DFT results

According to HSE06, Mg in an interstitial position (Mg_i) in galena (lead sulfide) (Fm-3m) has a nearest-neighbour Mg–S distance, charge state +2 of 2.46 angstrom.